DFT results

* amorphous SiOCN containing 11 atomic percent hydrogen (modeled as Si$_{40}$O$_{40}$N$_{18}$C$_{10}$H$_{14}$), one HCl molecule, at one cell's bottleneck, centred 1.96 Å from the nearest atom of the undisturbed glass, closest contact H to O 2.07 Å: transition-state theory on r²SCAN+rVV10 (remark: not checked against measurements; the glass is a bond-switching model; for the intact gas, which may also react with the glass; uncertain by an order of magnitude or more; a real film may be far more permeable) log₁₀[P/(mol m⁻¹ s⁻¹ Pa⁻¹)] (that cell, dilute gas, 200 °C) -17.2, log₁₀[P/(mol m⁻¹ s⁻¹ Pa⁻¹)] (that cell, dilute gas, 400 °C) -16.5
* low-density a-SiO$_{2}$, one Kr atom, at one cell's bottleneck, in a ring of 8 Si and 8 O atoms, centred 2.36 Å from the nearest atom of the undisturbed glass, closest contact Kr to O 2.78 Å: transition-state theory on r²SCAN+rVV10 (remark: not checked against measurements; the glass is a bond-switching model; may hold only below about 10^5 Pa; uncertain by an order of magnitude or more; a real film may be far more permeable) log₁₀[P/(mol m⁻¹ s⁻¹ Pa⁻¹)] (that cell, dilute gas, 25 °C) -31.5
* Si$_{27}$C$_{18}$O$_{45}$H$_{54}$ model of porous organosilicate glass (SiCOH) with two methyls for every three silicon atoms, one HF molecule: transition-state theory on PBE0-D3(BJ) on r²SCAN+rVV10 geometries (remark: not checked against measurements; the glass is a bond-switching model; uncertain by an order of magnitude or more; a real film may be far more permeable; in some cells the top is approximate, as no saddle converged, or a lower path may be missing, or one of the path's saddles is unconfirmed, so the barrier may be too low) log10 of the permeability coefficient in mol/(m·s·Pa) at infinite dilution and 200 °C, median over 5 simulation cells -11.9, log10 of the permeability coefficient in mol/(m·s·Pa) at infinite dilution and 400 °C, median over 5 simulation cells -12.3